DFT results

crystal, space group, method, remark, result
LaZr5 intermetallic, "P-6m2, No. 187", DFT (r2SCAN), -, intraband plasma frequency 2.95 eV; rms band velocity at the Fermi level 2.90 ×10⁵ m/s; ρ0 × λ 19.2 ×10⁻¹⁶ Ω m²; minimum plasma frequency 2.17 eV; largest principal plasma frequency 3.27 eV; ρ × λ (best axis) 16.8 ×10⁻¹⁶ Ω m²
Ho3CuSiS7, P63, hybrid DFT (HSE06), 4f levels left out, calculated smallest direct gap 3.01 eV
barium antimonide (Ba2Sb), "I4/mmm, No. 139", r2SCAN+rVV10, -, calculated energy gap 0.00 eV
Y4Pd12Al, Im-3m, DFT (r2SCAN), -, Y 4d projected DOS at the Fermi level (states/eV per Y atom) 0.12; Pd 4d projected DOS at the Fermi level (states/eV per Pd atom) 0.040; Al 3p projected DOS at the Fermi level (states/eV per Al atom) 0.24
lithium barium hydride (LiBaH3), "Pm-3m, No. 221", DFT (r2SCAN), -, n(Ba 5p) per atom summed over filled states 6.0; band center ε_5p − E_VBM of occupied Ba states -12.11 eV; n(H 1s) per atom summed over filled states 1.6; band center ε_1s − E_VBM of occupied H states -1.83 eV
Tl2CdBr2Cl2, "Ama2, No. 40", r2SCAN+rVV10 shifted to the HSE06 gap, -, energy at which direct absorption first reaches 1 per micrometre 3.99 eV; calculated offset of the absorption onset above the band gap 0.24 eV; energy at which direct absorption first reaches 10 per micrometre 4.53 eV; absorption coefficient at 589 nm from direct transitions 0.00 per μm; maximum theoretical PV efficiency for a 0.5-micrometer-thick absorber (direct absorption only) 0.1 %
C5H6ClN3, "P21/c, No. 14", r2SCAN+rVV10, -, average Bader volume per C atom 9.2 Å3; average Bader volume per H atom 4.7 Å3; average Bader volume per N atom 13.8 Å3; average Bader volume per Cl atom 27.7 Å3
Ta3Ru4Zn, Pmmm, DFT (r2SCAN), -, worst-axis ρ0λ 48.2 ×10⁻¹⁶ Ω m²; spin polarization of the current 10 %
LiAc2SbO6, "C2/m, No. 12", DFT (r2SCAN), -, calculated minimum vertical band gap in the presence of SOC 4.95 eV
AgBSe2, "P21, No. 4", r2SCAN with spin–orbit coupling, -, spin splitting of the valence band 95 meV; coefficient α of the SOC-induced valence-band spin splitting 0.46 eV Å; CB spin splitting 6 meV; spin-splitting strength α in the conduction band 0.18 eV Å
Ba5Ga5Sb, P-6m2, DFT (r2SCAN), -, imaginary dielectric function ε2 (interband only) at 0.5 eV 20; imaginary dielectric function ε2 (interband only) at 0.75 eV 11; imaginary dielectric function ε2 (interband only) at 1 eV 21; imaginary dielectric function ε2 (interband only) at 1.25 eV 28; imaginary dielectric function ε2 (interband only) at 1.5 eV 27; imaginary dielectric function ε2 (interband only) at 2 eV 17
ThSc4Mg3 intermetallic, "P4/mmm, No. 123", DFT (r2SCAN), -, energy width ΔE of the hyperbolic window 0.00 eV; ⟨ε2^inter⟩ (800–2500 nm) 39
Sc4AuC2Sb, "P-6m2, No. 187", DFT (r2SCAN), -, stiffness coefficient c11 192 GPa; stiffness coefficient c12 69.0 GPa; stiffness coefficient c13 73.1 GPa; stiffness coefficient c33 168 GPa; stiffness coefficient c44 53.0 GPa
silver chromium tin sulfide (Ag2Cr2SnS6), "C2/m, No. 12", DFT (r2SCAN), -, stiffness coefficient c44 0.6 GPa; stiffness coefficient c55 1.3 GPa; stiffness coefficient c66 38.3 GPa; stiffness coefficient c15 -1.1 GPa; stiffness coefficient c25 1.9 GPa; stiffness coefficient c35 -1.1 GPa
yttrium cobalt silicide (Y2Co3Si), "R-3m, No. 166", DFT (r2SCAN), -, spectral reflectance R(λ) at 450 nm 51 %; spectral reflectance R(λ) at 550 nm 52 %; spectral reflectance R(λ) at 633 nm 57 %; spectral reflectance R(λ) at 650 nm 58 %
lanthanum cobalt oxide (La3CoO6), "Cmc21, No. 36", r2SCAN+U shifted to the HSE06 gap, -, zero-frequency electronic refractive index 2.01; electronic dielectric constant 4.03; real part of the complex refractive index at 589 nm 2.06; long-wavelength birefringence 0.078; birefringence at a wavelength of 589 nm 0.095; constringence 24